Relaxed structures from a DFT study of Y on Ga's site at the threading screw (c-type) dislocation in GaN (P63mc)

They can include metastable forms and reference structures, such as a clean host or a free molecule. Learned potentials proposed many of the starting structures, and made any amorphous part.

The defect in the dipole's cell (Ga335N336Y), relaxed in r2SCAN:
672
Lattice="17.5781 -19.2567 2.5678 20.6375 19.2567 -2.5087 0 0 10.3674" pbc="T T T"
N 16.96 10.541 -1.318
N 23.311 10.567 -1.31
N 15.374 13.308 -1.341
N 24.9 13.328 -1.293
N 20.137 10.553 -1.236
N 18.549 13.312 -1.16
N 21.725 13.325 -1.15
N 23.301 16.091 -0.98
Ga 13.748 8.7 -0.9
Ga 26.52 8.726 -0.912
N 20.124 16.082 -0.92
Ga 15.343 11.455 -0.767
Ga 15.341 5.951 -0.655
Ga 24.906 6 -0.718
Ga 16.938 8.705 -0.673
Ga 23.324 8.731 -0.683
Ga 24.927 11.474 -0.74
Ga 20.133 8.716 -0.6
Ga 18.537 11.456 -0.6
Ga 21.732 11.47 -0.593
Ga 18.536 5.965 -0.516
Ga 21.726 5.978 -0.535
Ga 16.941 14.201 -0.529
Ga 23.328 14.219 -0.503
Ga 20.133 14.21 -0.437
Ga 16.949 3.213 -0.335
Ga 20.137 3.225 -0.3
N 4.258 3.243 -0.244
Ga 18.529 16.955 -0.2
Ga 21.715 16.962 -0.206
Ga 12.2 0.461 0.018
Ga 15.384 0.466 -0.015
Ga 18.566 0.47 -0.012
Ga 21.739 0.482 -0.02
N 32.832 3.235 0.028
N 7.501 3.233 0.063
N 9.269 0.388 0.235
Ga 2.643 2.289 0.241
Ga 23.383 -2.26 0.357
Ga 5.835 2.287 0.358
Ga 34.476 2.281 0.404
N 28.281 -3.181 0.544
Ga 13.826 -2.286 0.474
N 9.055 5.954 0.509
N 31.227 5.957 0.458
Ga 26.579 -2.249 0.598
N 29.597 3.178 0.595
Ga 31.298 2.26 0.721
N 10.62 8.709 0.71
N 29.655 8.725 0.716
Ga 24.979 -5.013 0.787
N 8.952 -3.149 0.773
N 10.742 3.217 0.811
Ga 32.877 5.025 0.848
N 29.794 -5.954 0.855
N 7.433 -5.928 0.912
Ga 12.245 -5.027 0.9
Ga 10.637 -2.246 0.934
Ga 9.055 2.386 0.876
Ga 7.397 5.033 0.878
N 28.059 5.957 0.887
N 12.221 5.949 0.979
N 26.483 8.729 1.044
Ga 10.651 -7.776 1.131
Ga 26.566 -7.781 1.094
N 13.79 8.703 1.056
Ga 28.144 -5.01 1.221
N 26.477 3.175 1.239
N 24.891 5.959 1.235
Ga 8.985 7.781 1.159
N 15.383 11.453 1.187
N 24.9 11.494 1.216
N 5.821 -3.166 1.317
N 31.359 -3.158 1.271
Ga 29.701 5.003 1.273
N 15.368 5.924 1.302
N 16.958 8.694 1.282
N 23.308 8.724 1.27
Ga 9.066 -4.988 1.356
N 13.799 3.14 1.438
Ga 10.583 5.025 1.397
N 18.545 5.937 1.439
N 21.722 5.948 1.419
N 20.134 8.706 1.353
N 18.552 11.459 1.353
N 21.724 11.48 1.36
N 16.979 14.209 1.423
Ga 7.48 -7.775 1.486
Ga 29.737 -7.791 1.479
Ga 12.161 7.788 1.55
Ga 28.112 7.794 1.515
N 20.14 14.232 1.516
N 23.313 14.25 1.452
N 34.526 -3.177 1.575
N 16.967 3.167 1.622
N 23.323 3.18 1.564
Ga 31.325 -5.043 1.749
N 7.17 -0.372 1.665
N 28.194 0.293 1.729
Ga 28.114 2.257 1.71
N 20.146 3.18 1.655
Ga 13.753 10.538 1.674
Ga 26.524 10.561 1.701
N 21.724 16.999 1.748
Ga 5.882 -5.034 1.782
Ga 29.71 -2.295 1.77
N 4.175 -0.392 1.814
N 29.527 -0.328 1.761
Ga 26.52 5.049 1.756
Ga 15.344 7.784 1.85
Ga 24.926 7.81 1.82
N 18.556 16.987 1.754
Ga 7.403 -2.254 1.889
N 1.038 -0.412 1.872
N 15.412 0.395 1.94
N 18.584 0.418 1.944
N 21.766 0.422 1.937
N 24.966 0.395 1.877
Ga 13.749 5.028 1.872
Ga 16.946 10.531 1.912
Ga 23.334 10.559 1.919
Ga 15.359 13.267 1.888
Ga 24.934 13.314 1.935
N 32.887 -0.407 2.001
N 36.086 -0.417 1.955
N 12.253 0.292 1.973
Ga 23.333 5.056 2.044
Ga 18.54 7.792 1.997
Ga 21.736 7.803 1.986
Ga 20.142 10.542 1.994
Ga 12.229 2.22 2.054
Ga 16.946 5.042 2.093
Ga 20.14 5.051 2.144
Ga 18.551 13.275 2.068
Ga 21.74 13.299 2.079
Ga 4.258 -2.281 2.195
N 20.204 -2.329 2.244
Ga 32.918 -2.318 2.249
Ga 24.937 2.302 2.204
N 2.627 2.351 2.197
Ga 23.334 16.054 2.247
N 15.416 -16.024 2.32
N 18.623 -16.021 2.262
N 17.014 -2.338 2.267
N 23.405 -2.332 2.316
Ga 8.811 0.344 2.311
Ga 15.378 2.288 2.312
N 5.811 2.381 2.307
Ga 20.143 16.037 2.307
N 13.836 -2.362 2.426
Ga 18.559 2.299 2.38
Ga 21.745 2.307 2.359
N 34.441 2.343 2.364
N 17.008 -13.288 2.507
N 20.218 -13.283 2.515
N 18.611 -5.073 2.476
N 21.809 -5.067 2.526
N 18.611 -10.549 2.606
N 17.011 -7.815 2.625
N 20.212 -7.809 2.614
N 15.418 -5.083 2.576
N 26.633 -2.4 2.573
Ga 2.615 0.462 2.601
Ga 5.727 0.474 2.589
N 13.799 -13.287 2.655
N 23.43 -13.287 2.696
N 15.405 -10.554 2.681
N 21.817 -10.546 2.687
N 25.004 -5.064 2.741
Ga 13.846 -0.461 2.747
Ga 17.003 -0.455 2.687
Ga 26.541 -0.49 2.658
Ga 20.177 -0.447 2.679
Ga 23.362 -0.437 2.686
Ga 34.505 0.449 2.728
Ga 37.674 0.453 2.69
N 31.203 2.36 2.701
Ga 17.029 -16.971 2.818
N 13.812 -7.82 2.788
N 23.413 -7.804 2.758
Ga 31.289 0.46 2.802
N 8.968 2.271 2.831
N 7.425 5.062 2.832
N 32.841 5.06 2.805
N 12.199 -10.544 2.901
N 25.019 -10.547 2.923
N 12.232 -5.094 2.853
N 10.682 -2.422 2.894
Ga 18.612 -3.203 2.965
Ga 21.795 -3.192 2.997
Ga 4.208 3.213 2.983
Ga 15.424 -14.224 3.132
Ga 18.613 -14.22 3.066
N 10.609 -7.776 3.088
N 26.605 -7.793 3.05
Ga 15.442 -3.213 3.058
Ga 10.722 -0.536 3.105
N 9.031 7.768 3.118
Ga 21.798 -14.219 3.152
Ga 17.018 -11.472 3.237
Ga 20.203 -11.466 3.242
Ga 17.026 -5.964 3.196
Ga 20.205 -5.953 3.176
N 28.211 -5.049 3.178
Ga 24.983 -3.18 3.175
Ga 32.86 3.179 3.249
N 29.634 5.035 3.236
Ga 15.43 -8.723 3.336
Ga 18.613 -8.714 3.254
Ga 21.795 -8.709 3.324
Ga 23.384 -5.948 3.31
N 9.012 -4.994 3.317
Ga 7.382 3.181 3.275
Ga 13.829 -11.471 3.383
Ga 23.386 -11.466 3.407
N 7.434 -7.758 3.443
N 29.784 -7.792 3.436
Ga 13.853 -5.979 3.376
Ga 12.303 -3.244 3.358
N 10.627 4.973 3.359
Ga 24.974 -8.71 3.546
N 12.202 7.754 3.508
N 28.067 7.797 3.472
Ga 12.238 -8.712 3.561
Ga 26.556 -5.948 3.622
N 27.9 2.381 3.646
N 13.786 10.53 3.63
Ga 10.647 -11.477 3.665
Ga 10.656 -5.939 3.718
N 31.398 -5.058 3.704
N 5.849 -4.983 3.741
N 29.898 -2.336 3.701
N 26.436 5.082 3.707
Ga 8.98 5.926 3.734
Ga 31.285 5.939 3.683
N 26.489 10.564 3.657
Ga 28.18 -3.23 3.776
N 7.435 -2.172 3.848
Ga 29.63 3.204 3.825
N 13.793 4.987 3.829
N 15.372 7.766 3.805
N 24.886 7.818 3.773
N 15.365 13.308 3.844
Ga 9.063 -8.702 3.887
Ga 28.147 -8.712 3.89
N 21.72 7.796 3.939
Ga 10.57 8.698 3.938
Ga 29.702 8.714 3.942
N 16.958 10.54 3.867
N 20.14 10.548 3.947
N 23.312 10.567 3.873
N 24.901 13.327 3.891
Ga 9.084 -3.169 3.977
N 12.24 2.177 3.999
Ga 10.565 3.138 4.003
N 16.96 5.013 4.047
N 23.293 5.041 3.997
N 18.546 7.783 3.95
N 18.557 13.296 4.022
N 21.728 13.322 4.033
Ga 29.742 -5.968 4.084
Ga 7.482 -5.935 4.139
N 20.129 5.029 4.097
Ga 28.102 5.969 4.112
N 32.993 -2.31 4.192
N 4.263 -2.234 4.15
N 24.848 2.278 4.156
Ga 12.152 5.932 4.207
N 23.305 16.089 4.204
N 15.378 2.247 4.265
N 18.549 2.264 4.334
N 21.71 2.273 4.312
Ga 13.746 8.698 4.284
Ga 26.52 8.726 4.271
N 20.134 16.075 4.262
Ga 15.338 11.454 4.416
Ga 24.928 11.474 4.444
Ga 31.362 -3.28 4.505
Ga 5.904 -3.179 4.542
N 5.86 0.537 4.521
Ga 26.448 3.305 4.483
Ga 15.34 5.95 4.529
Ga 24.901 6.005 4.466
Ga 16.936 8.705 4.511
Ga 23.323 8.733 4.501
N 16.971 -0.493 4.642
N 20.146 -0.486 4.633
N 23.292 -0.484 4.637
N 26.371 -0.498 4.598
N 2.664 0.503 4.552
N 37.706 0.493 4.64
Ga 27.917 0.648 4.589
Ga 21.724 5.978 4.648
Ga 20.133 8.714 4.584
Ga 18.54 11.447 4.585
Ga 21.732 11.468 4.59
Ga 29.786 -0.6 4.69
N 13.775 -0.511 4.702
N 34.565 0.5 4.662
Ga 13.74 3.2 4.66
Ga 18.534 5.965 4.668
Ga 16.95 14.172 4.662
Ga 20.136 14.205 4.746
Ga 23.329 14.218 4.681
N 17.011 -16.918 4.775
Ga 34.548 -3.258 4.8
N 31.423 0.429 4.794
Ga 16.947 3.213 4.849
Ga 23.308 3.242 4.789
N 18.594 -3.23 4.92
Ga 7.515 -0.404 4.904
N 4.258 3.244 4.94
Ga 20.133 3.226 4.883
N 18.608 -14.175 5.021
N 15.391 -3.236 5.014
N 21.795 -3.227 4.954
Ga 4.273 -0.45 5.047
Ga 18.542 16.948 4.98
Ga 21.721 16.961 4.977
N 15.406 -14.184 5.088
N 21.805 -14.166 5.106
N 20.209 -5.966 5.13
N 24.997 -3.225 5.135
Ga 1.082 -0.463 5.1
Ga 33.021 -0.54 5.126
N 10.469 -0.407 5.086
Ga 24.867 0.507 5.101
N 17.007 -11.445 5.191
N 20.21 -11.438 5.196
N 18.61 -8.706 5.207
N 17.004 -5.971 5.15
Ga 36.13 -0.475 5.186
Ga 12.2 0.461 5.202
Ga 15.381 0.466 5.168
Ga 18.56 0.47 5.172
Ga 21.725 0.482 5.164
N 7.502 3.234 5.247
N 32.837 3.223 5.208
N 13.803 -11.451 5.338
N 15.404 -8.71 5.291
N 21.814 -8.705 5.278
N 13.796 -5.968 5.332
N 23.414 -5.966 5.267
N 12.168 -3.21 5.321
N 23.412 -11.449 5.362
N 9.27 0.389 5.418
Ga 2.644 2.29 5.425
Ga 15.418 -16.061 5.549
Ga 18.608 -16.05 5.49
N 12.2 -8.707 5.518
N 25.012 -8.722 5.503
Ga 17.004 -2.286 5.496
Ga 20.187 -2.28 5.472
Ga 23.367 -2.263 5.542
Ga 5.836 2.288 5.542
N 10.608 -11.467 5.623
N 26.602 -5.98 5.581
Ga 34.478 2.261 5.599
N 31.228 5.952 5.644
Ga 17.013 -13.304 5.737
Ga 20.197 -13.296 5.744
N 10.593 -5.939 5.678
Ga 18.607 -5.037 5.706
N 28.176 -3.261 5.706
Ga 13.825 -2.286 5.658
N 9.055 5.957 5.693
Ga 18.607 -10.546 5.837
N 9.021 -8.702 5.843
N 28.194 -8.729 5.848
Ga 20.202 -7.789 5.844
Ga 15.425 -5.042 5.806
Ga 21.792 -5.03 5.755
Ga 26.535 -2.242 5.776
N 29.583 3.181 5.776
Ga 13.827 -13.312 5.881
Ga 23.379 -13.301 5.923
Ga 15.422 -10.553 5.911
Ga 21.793 -10.543 5.916
Ga 17.017 -7.795 5.856
Ga 31.291 2.287 5.881
N 10.621 8.716 5.894
N 29.655 8.724 5.9
Ga 13.832 -7.796 6.018
Ga 23.386 -7.787 5.987
N 29.778 -5.96 6.042
Ga 24.969 -5.021 5.969
N 8.953 -3.149 5.956
N 10.743 3.219 5.995
Ga 32.879 5.022 6.04
Ga 12.237 -10.551 6.128
N 7.434 -5.928 6.096
Ga 12.244 -5.027 6.084
Ga 10.637 -2.246 6.118
Ga 9.056 2.387 6.06
Ga 7.398 5.035 6.062
N 28.058 5.958 6.069
Ga 24.976 -10.556 6.152
N 12.221 5.952 6.163
N 13.789 8.709 6.24
N 26.483 8.729 6.227
Ga 10.651 -7.776 6.314
Ga 26.557 -7.795 6.281
Ga 8.987 7.785 6.344
Ga 28.113 -5.045 6.416
N 26.465 3.184 6.43
N 24.888 5.964 6.419
N 15.379 11.467 6.371
N 24.899 11.495 6.399
Ga 9.066 -4.988 6.54
N 5.823 -3.166 6.501
N 31.314 -3.152 6.456
Ga 29.699 5.007 6.464
N 15.367 5.927 6.486
N 16.956 8.699 6.465
N 20.132 8.71 6.537
N 23.306 8.726 6.454
N 18.549 11.466 6.538
N 21.722 11.481 6.544
N 13.798 3.141 6.621
Ga 10.583 5.027 6.581
N 18.543 5.94 6.623
N 21.719 5.953 6.603
N 16.972 14.228 6.616
N 23.312 14.25 6.636
Ga 7.48 -7.775 6.67
Ga 29.734 -7.796 6.662
N 29.313 -0.446 6.672
N 28.053 0.303 6.748
N 23.312 3.189 6.746
Ga 12.162 7.792 6.734
Ga 28.112 7.795 6.699
N 20.138 14.234 6.699
N 34.559 -3.229 6.755
Ga 29.578 -2.342 6.83
N 7.172 -0.372 6.849
N 16.966 3.169 6.806
N 20.141 3.183 6.839
Ga 31.311 -5.04 6.936
Ga 28.103 2.261 6.878
Ga 26.517 5.055 6.942
Ga 13.752 10.545 6.859
Ga 26.524 10.562 6.885
N 18.555 16.99 6.935
N 21.722 16.999 6.932
Ga 5.882 -5.034 6.966
N 33.085 -0.509 7.041
N 4.181 -0.392 6.997
Ga 15.343 7.787 7.034
Ga 24.925 7.813 7.004
Ga 7.404 -2.254 7.073
N 1.055 -0.414 7.054
N 36.132 -0.424 7.14
N 15.41 0.396 7.124
N 18.579 0.419 7.128
N 21.753 0.426 7.121
N 24.926 0.414 7.063
Ga 13.749 5.03 7.056
Ga 16.942 10.538 7.096
Ga 23.333 10.56 7.103
Ga 15.353 13.284 7.073
Ga 24.933 13.315 7.119
N 12.252 0.293 7.157
Ga 12.229 2.221 7.237
Ga 23.328 5.062 7.228
Ga 18.538 7.795 7.181
Ga 21.733 7.806 7.17
Ga 20.139 10.547 7.178
Ga 16.945 5.044 7.277
Ga 20.138 5.054 7.328
Ga 18.544 13.287 7.254
Ga 21.737 13.3 7.263
N 18.622 -16.021 7.445
Ga 32.97 -2.36 7.405
Ga 4.261 -2.282 7.378
N 20.203 -2.328 7.428
Ga 24.922 2.315 7.387
N 2.63 2.352 7.381
Ga 23.332 16.054 7.431
N 15.412 -16.028 7.507
N 17.013 -2.338 7.451
N 23.404 -2.326 7.502
Ga 8.813 0.345 7.494
Ga 15.377 2.288 7.495
Ga 21.74 2.31 7.543
N 5.813 2.381 7.491
Ga 20.139 16.038 7.491
N 13.836 -2.362 7.61
Ga 18.557 2.3 7.564
N 34.447 2.32 7.558
N 17.007 -13.29 7.691
N 20.218 -13.283 7.699
N 18.612 -5.074 7.66
N 21.811 -5.065 7.71
N 13.796 -13.292 7.838
N 18.611 -10.55 7.79
N 17.011 -7.816 7.809
N 20.214 -7.808 7.798
N 15.418 -5.084 7.76
N 26.631 -2.348 7.758
Ga 26.509 -0.447 7.821
Ga 2.624 0.462 7.785
Ga 5.73 0.474 7.773
N 23.431 -13.283 7.881
N 15.405 -10.555 7.865
N 21.819 -10.544 7.871
N 23.416 -7.798 7.942
N 25.012 -5.05 7.926
Ga 13.845 -0.461 7.93
Ga 17 -0.455 7.872
Ga 20.171 -0.446 7.864
Ga 23.346 -0.432 7.87
Y 31.13 0.154 7.861
Ga 34.535 0.415 7.906
Ga 37.696 0.452 7.874
N 31.203 2.372 7.862
Ga 17.03 -16.973 8.002
N 13.812 -7.821 7.971
N 12.232 -5.094 8.037
N 8.969 2.272 8.015
N 7.426 5.063 8.016
N 32.85 5.058 7.992
N 12.198 -10.545 8.084
N 25.022 -10.539 8.109
Ga 18.612 -3.203 8.149
N 10.682 -2.422 8.078
N 26.613 -7.77 8.239
Ga 15.442 -3.213 8.242
Ga 21.798 -3.19 8.181
Ga 4.211 3.215 8.166
Ga 15.423 -14.227 8.316
Ga 18.613 -14.22 8.25
Ga 21.799 -14.217 8.336
N 10.61 -7.776 8.272
Ga 10.722 -0.537 8.289
N 9.033 7.771 8.301
Ga 17.018 -11.473 8.421
Ga 20.205 -11.465 8.426
Ga 18.614 -8.714 8.438
Ga 17.026 -5.964 8.38
Ga 20.207 -5.953 8.359
N 28.23 -4.986 8.381
Ga 24.999 -3.165 8.356
Ga 32.845 3.164 8.431
N 29.633 5.042 8.422
Ga 15.43 -8.724 8.52
Ga 21.799 -8.705 8.508
Ga 23.391 -5.94 8.493
N 9.012 -4.994 8.501
Ga 12.303 -3.244 8.542
Ga 7.383 3.182 8.459
N 10.628 4.974 8.543
Ga 13.828 -11.474 8.567
Ga 23.389 -11.462 8.592
N 7.434 -7.758 8.627
N 29.786 -7.776 8.62
Ga 13.853 -5.979 8.56
Ga 12.238 -8.712 8.745
Ga 24.981 -8.698 8.731
N 12.203 7.757 8.692
N 28.067 7.798 8.656
Ga 10.647 -11.478 8.85
Ga 26.571 -5.916 8.811
N 27.934 2.358 8.819
N 13.789 10.533 8.814
N 26.488 10.565 8.84
Ga 10.656 -5.94 8.902
N 5.848 -4.983 8.924
N 31.397 -5.02 8.891
N 29.975 -2.158 8.854
N 26.444 5.074 8.893
Ga 8.981 5.928 8.917
Ga 31.29 5.938 8.865
Ga 28.265 -3.139 8.973
N 7.434 -2.172 9.032
Ga 29.668 3.204 8.999
N 13.794 4.988 9.013
N 15.373 7.767 8.989
N 24.888 7.815 8.958
Ga 9.064 -8.702 9.071
Ga 28.151 -8.703 9.074
N 18.547 7.783 9.134
N 21.72 7.797 9.123
Ga 10.572 8.702 9.121
Ga 29.703 8.714 9.126
Ga 9.083 -3.169 9.161
N 12.242 2.177 9.183
Ga 10.566 3.139 9.186
N 16.961 5.014 9.231
N 23.295 5.041 9.181
Ga 7.481 -5.935 9.323
Ga 29.749 -5.949 9.269
N 4.262 -2.234 9.334
N 24.859 2.282 9.339
N 20.131 5.028 9.281
Ga 28.105 5.97 9.298
N 32.987 -2.24 9.376
N 15.38 2.247 9.449
Ga 12.153 5.934 9.39
N 18.552 2.264 9.518
N 21.717 2.273 9.497
Ga 5.904 -3.179 9.726
Ga 31.362 -3.225 9.678
N 2.662 0.502 9.737
N 5.859 0.537 9.705
Ga 26.47 3.291 9.659
N 16.975 -0.493 9.826
N 20.155 -0.484 9.818
N 23.316 -0.48 9.824
N 26.44 -0.452 9.795
N 37.703 0.494 9.827
Ga 27.983 0.652 9.779
Ga 13.742 3.2 9.844
N 13.777 -0.511 9.886
N 34.55 0.493 9.871
N 17.017 -16.918 9.959
Ga 34.531 -3.223 9.986
Ga 23.317 3.241 9.975
N 18.599 -3.229 10.104
N 21.806 -3.223 10.138
Ga 7.514 -0.405 10.088
N 31.447 0.56 10.074
N 18.61 -14.174 10.204
N 15.393 -3.235 10.198
Ga 4.272 -0.451 10.232
Ga 29.877 -0.498 10.183
N 15.408 -14.186 10.27
N 21.807 -14.164 10.29
N 17.006 -5.97 10.334
N 20.214 -5.964 10.314
N 25.028 -3.21 10.319
Ga 1.08 -0.463 10.285
N 10.469 -0.408 10.27
Ga 24.895 0.513 10.283
N 17.008 -11.445 10.375
N 20.212 -11.437 10.379
N 18.612 -8.705 10.391
Ga 32.982 -0.464 10.4
Ga 36.128 -0.476 10.367
N 13.805 -11.451 10.522
N 23.415 -11.445 10.546
N 15.406 -8.71 10.474
N 21.818 -8.702 10.462
N 13.797 -5.967 10.516
N 23.424 -5.959 10.45
N 12.169 -3.209 10.505
Ga 15.418 -16.066 10.729
Ga 18.611 -16.048 10.673
N 12.201 -8.707 10.701
N 25.02 -8.712 10.686
Ga 17.006 -2.286 10.679
Ga 20.193 -2.279 10.655
N 10.61 -11.467 10.806
N 26.624 -5.953 10.766
Ga 17.014 -13.305 10.92
Ga 20.199 -13.294 10.928
N 10.593 -5.939 10.861
Ga 18.61 -5.036 10.889
Ga 21.797 -5.027 10.939
Ga 18.608 -10.546 11.02
N 9.022 -8.703 11.027
N 28.199 -8.723 11.031
Ga 17.018 -7.794 11.039
Ga 20.204 -7.787 11.028
Ga 15.426 -5.041 10.99
Ga 13.83 -13.312 11.066
Ga 23.381 -13.299 11.106
Ga 15.423 -10.552 11.094
Ga 21.795 -10.541 11.1
Ga 13.833 -7.796 11.201
Ga 23.39 -7.783 11.171
Ga 12.238 -10.551 11.311
Ga 24.98 -10.55 11.335
